When a C atom (in C5H5Mg; bonded to H, 2 C and Mg; one of 3 alike) of the adsorbed product of the step N-H* + MgCp2 → N-Mg(C5H5)* + CpH on AlN(10-10) surface with every topmost Al capped by one NH2 and every topmost N by one H (coverage 1.08 × 10¹⁴ cm⁻²) is calculated with PBEsol ΔSCF on r2SCAN+rVV10 geometries (remark: its lab check passed, but had no case like this; the product may have lower forms), the BE(C 1s) relative to E_vac of the surface prior to adsorption (single-line experimental calibration) is 288.55 eV.

We ran r2SCAN+rVV10//rev-vdW-DF2 on the loss of one H atom from adsorbed CH3CHOH to the Pt(111) surface, leaving CH3CHO* and H* (remark: not checked against measurements) and found that its energy change of the surface reaction, each species adsorbed on its own is 0.17 eV.

When an N atom (bonded to H, C and N) of intact adsorbed 1,2,4-triazole on adsorbate-free Co(0001) (coverage 1.19 × 10¹⁴ cm⁻²) is calculated with r2SCAN ΔSCF on r2SCAN+rVV10 geometries (remark: its lab check passed, but had no case like this), the N 1s core-level binding energy relative to E_F (calibrated against one experimental peak) is 401.13 eV.

When Si–H bond breaking in the native-oxide-on-silicon model Si(OSiH3)2(SiH3)–H by the OH⁻ anion and N(CH3)4⁺ cation in aqueous solution (microsolvated by 3 additional H2O, c(preassociated etchant) = 1 mol/L, associative path) is calculated with LC-ωPBE-D3(BJ)/SMD//B3LYP-D4 (remark: this method missed its lab check), the ΔG‡ at 25 °C (maximum rise in G from the reactants or any prior minimum) is 34.2 kJ/mol and the base-10 logarithm of the per-bond Eyring rate in s⁻¹ at 25 °C and a pre-associated etchant concentration of 1 mol L⁻¹ is 6.8.

When Na interstitial at the perfect screw dislocation in Si (Fd-3m) (Burgers vector 1/2⟨110⟩, line along ⟨110⟩, core structure: glide set, reconstructed with a double period, one defect per 15.4 Å of line) is calculated with r2SCAN (remark: this method missed its lab check; the clean core has a lower form, which was corrected for), the E_b to the dislocation (E_b > 0 attractive), E_F − E_VBM = 0.21 eV is 1.37 eV and the E_b to the dislocation (E_b > 0 attractive), E_F − E_VBM = 0.57 eV is 1.37 eV.

When a C atom (in a molecule with no bond to the surface; bonded to O and Co; one of 2 alike) of intact adsorbed CoCp(CO)2 on a-InGaZnO4 (6.9 OH/nm²) (coverage 0.86 × 10¹⁴ cm⁻²) is calculated with r2SCAN ΔSCF on r2SCAN+rVV10 geometries (remark: not checked against measurements; one small patch, and a learned potential made the glass; the surface is metastable, as it has a lower form), the initial-state part of the C 1s shift (relative to C bonded to O and Co in gaseous CoCp(CO)2) is 0.67 eV.

When an O atom (bonded to 2 Si at 1.61 to 1.63 Å with an angle of 149°; 2.2 Å from the defect's centre; at the Si0.75Ge0.25/SiO2 interface at the channel's lower face) at a Si dangling bond (backed by two Ge and one O) with added Br (charge 0; 0.6 Å into the amorphous SiO2 from the Si0.75Ge0.25/SiO2 interface at the channel's lower face) in a stack of HfO2/SiO2/strained-Si0.75Ge0.25(001) stack (Si in-plane lattice parameter) is calculated with HSE06 (remark: one small model of the interface; the alloy is an ordered stand-in), the ground-state intrinsic atomic orbital charge q_IAO of O is -0.90 e.

When a substitutional Zn impurity at the La site in A-type La2O3 (charge -2, spin 1/2, about Cs symmetry, nucleus: O with 5 La at 2.38 to 2.90 Å, 3.13 Å from the atom with the most spin, mean of 3 alike) is calculated with PBEsol on HSE06 geometries (remark: this charge is never the stable one), the isotropic ¹⁷O hyperfine constant A_iso is -18.7 MHz, the A_dip(¹⁷O) (A∥ = A_iso + 2A_dip) is -3.50 MHz, the C_Q(¹⁷O) is 1.28 MHz and the atomic spin population (Voronoi partitioning) is 0.042 electrons.

When vacancy-compensated La-doped HfO2 in the antipolar Pbca structure, 6.25% La on cation sites, 1.56% V_O on O sites (epitaxial constraint: polar phase (001), biaxial strain +2%, orientation of lowest energy for this phase, 1 SQS, Hf30La2O63) is calculated with r2SCAN+rVV10, the effective coordination number (ECN) of La is 6.5, the mean bond length around La is 2.398 Å, the effective coordination number (ECN) of Hf is 6.7, the mean bond length around Hf is 2.144 Å, the effective coordination number (ECN) of O is 3.3 and the mean bond length around O is 2.148 Å.

When amorphous In2O3 (in cells of 150 atoms) is calculated with HSE06 (remark: a learned potential made the glass), the conduction band minimum (CBM) composition, In part is 48 % and the conduction band minimum (CBM) composition, O part is 52 %.

We ran HSE06-D3(BJ)//r2SCAN+rVV10 on the reaction MeOH → OMe* + H* (dissociative adsorption) on bare GaAs(110) facet (1.35 nm² surface cell) (remark: r2SCAN+rVV10 missed its lab check on barriers) and found that its energy barrier measured from the adsorbed state is 1.63 eV, its E_TS relative to separated reactants is 0.64 eV and its reverse activation energy is 0.61 eV.

When a Zr atom (in C9H17N2Zr; bonded to 2 N and 5 C, and to O of the surface) of the adsorbed product of the step O-H* + ZrCp(NMe2)3 → O-Zr(C5H5)(NMe2)2* + HNMe2 on (2×1)-reconstructed Ge(100) surface with one Ge–OH and one Ge–H per dimer, all Ge–OH on the same side of the row (coverage 0.78 × 10¹⁴ cm⁻²) is calculated with HSE06 ΔSCF on r2SCAN+rVV10 geometries (remark: not checked against measurements; the product may have lower forms; less sure for a transition metal in a compound), the Zr 3d5/2 BE shift relative to Zr with 3 N and 5 C neighbors in free ZrCp(NMe2)3 molecules is -0.26 eV.

When wurtzite AlN with Sr on 8.33% of the cation sites and Ti on 8.33% of the cation sites (stress-free, one quasi-random Al40Sr4Ti4N48 cell, uniform polarization reversal through the layered hexagonal structure) is calculated with PBEsol (remark: the same calculation in r2SCAN+rVV10 missed its lab check; real films switch at far lower fields), the forward intrinsic coercive field (maximum-slope estimate from the switching path) is 24.9 MV/cm and the theoretical intrinsic coercivity from the steepest slope of the polarization-reversal path, backward is 24.2 MV/cm.

When the reaction 1/2 N2(g) → N(surface) on clean Mo(211) surface after uptake of 16.5 N atoms/nm² (0.97 nm² surface cell) is calculated with RPBE//r2SCAN+rVV10 (remark: r2SCAN+rVV10 missed its lab check; a rebuilt layer, which a real surface needn't reach; its electronic state is in doubt; r2SCAN+rVV10's magnetism here may be an artefact), the average reaction energy from zero to this coverage is -0.78 eV and the incremental reaction energy, averaged from 12.4 per nm² up to this coverage is -0.05 eV.

We ran r2SCAN+rVV10//rev-vdW-DF2 on the reaction Ir(cod)(Cp)* → Ir(cyclo[CCHCHCHCH])(cod)* + H* on Ir(211) (cod: 1,5-cyclooctadiene) (remark: the same calculation in rev-vdW-DF2 missed its lab check; an adsorbate's ring lies on the surface, and has nearly left its metal; the barrier may be far too high, as the path may not begin at the reactant's lowest pose; DFT didn't follow the whole path) and found that its transition-state energy relative to the adsorbed reactant is 1.17 eV.

We ran PBEsol on HSE06 geometries on Na on Sr's site next to Na on Sr's site in tetragonal SrTiO3 (I4/mcm) (charge -1, spin 1/2, about C1 symmetry, nucleus: O with 2 Ti at 1.90 to 1.98 Å and 2 Sr at 2.69 to 2.73 Å, 2.72 Å from the atom with the most spin, mean of 2 alike) (remark: this charge is never the stable one; some of the distortion may be the host's own) and found that its isotropic ¹⁷O hyperfine constant A_iso is -4.12 MHz, its A_dip(¹⁷O) (A∥ = A_iso + 2A_dip) is -10.3 MHz and its atomic spin population (Voronoi partitioning) is 0.066 electrons.